Simulation summary

formula, symmetry, theory, ΔE_f [eV per atom]
monoclinic NiF5, "C2/c, monoclinic", DFT-LDA, -1.45